First-principles data

ordered Cs0.625Na0.375Te [Cm] was studied in PBEsol (remark: doubtful: the cells may differ in a second way, such as a distortion that only some of them made, so their differences needn't come from the stated change), where its orientationally averaged effective hole mass (harmonic average) equals 0.569 m_0. A (001) surface slab of intermetallic TiTa2W8 (thickness t ≈ 14 Å (ordered-cell indices), Mo substitution at the outermost W sites) was studied in PBEsol, where its DOS within ~0.2 eV of EF equals 0.777 states/eV per atom.